When In<sub>3</sub>AsSe<sub>3</sub> [Amm2] (gap: HSE06, wavelength: 589, thickness: 500) is calculated with r²SCAN with independent particles and HSE06's gap, where absorption reaches 1 per μm, the photon energy at which absorption reaches 1 per μm is 1.62 eV.
We ran r²SCAN with independent particles and r²SCAN+rVV10's gap, where absorption reaches 1 per μm on SnSrSeS [Pmm2] (gap: own, wavelength: 589, thickness: 500) and found that its photon energy at which absorption reaches 1 per μm is 0.51 eV.
We ran r²SCAN with independent particles and HSE06's gap, where absorption reaches 1 per μm on HgTe<sub>2</sub>O<sub>5</sub> [Pbcn] (remark: 0.48 eV above the gap) and found that its photon energy at which absorption reaches 1 per μm is 3.61 eV.
When AgRb<sub>2</sub>As [Cmcm] is calculated with r²SCAN+rVV10 with independent particles and r²SCAN+rVV10's gap, where absorption reaches 1 per μm, the photon energy at which absorption reaches 1 per μm is 1.82 eV.
When MgTeCl6 [R-3] is calculated with r²SCAN+rVV10 with independent particles and G0W0's gap, where absorption reaches 1 per μm (remark: by direct transitions alone, 0.17 eV above the indirect gap), the photon energy at which absorption reaches 1 per μm is 5.49 eV.
We ran r²SCAN with independent particles and r²SCAN's gap, where absorption reaches 1 per μm on TlSbO<sub>3</sub> [R-3] and found that its photon energy at which absorption reaches 1 per μm is 3.04 eV.
We ran an independent-particle absorption spectrum (r²SCAN, shifted to HSE06's gap) on AuLiNa<sub>2</sub>Se<sub>2</sub> [Ibam] (remark: by direct transitions alone, 0.60 eV above the indirect gap) and found that its photon energy at which absorption reaches 1 per μm is 3.65 eV.
We ran r²SCAN+rVV10 with independent particles and HSE06's gap, where absorption reaches 1 per μm on 4H-CdBr<sub>2</sub> and found that its photon energy at which absorption reaches 1 per μm is 4.25 eV.
We ran an independent-particle absorption spectrum (r²SCAN, shifted to HSE06's gap) on TiCuNaS<sub>3</sub> [Pnma] and found that its photon energy at which absorption reaches 1 per μm is 1.11 eV, its electronic permittivity by independent particles is 8.82, its long-wave birefringence by independent particles is 0.602, its long-wave refractive index by independent particles is 2.97, its spread of the onset of absorption between polarisations is 0.58 eV and its calculated height of the onset of absorption above the band gap is 0.16 eV.
When GeAsTe<sub>3</sub> [R-3] is calculated with r²SCAN+rVV10 with independent particles and r²SCAN+rVV10's gap, where absorption reaches 1 per μm (remark: by direct transitions alone, 0.39 eV above the indirect gap), the photon energy at which absorption reaches 1 per μm is 0.82 eV.
We ran r²SCAN+rVV10 with independent particles and HSE06's gap, where absorption reaches 1 per μm on BaS<sub>3</sub> [P-42<sub>1</sub>m] and found that its photon energy at which absorption reaches 1 per μm is 2.61 eV.
We ran r²SCAN+rVV10 with independent particles and HSE06's gap, where absorption reaches 1 per μm on Ga<sub>3</sub>InTeSe<sub>3</sub> [R3m] (remark: 0.30 eV above the gap) and found that its photon energy at which absorption reaches 1 per μm is 1.75 eV.